[vdW-DF2] InYAl2N4 [Cm]: CBM effective mass = 0.21 m_e
[SevenNet-0 (machine-learned potential)] La2YAl3O9 [Cmmm], under biaxial strain of +2.4% in the (001) plane: volume = 11.1 Å3/atom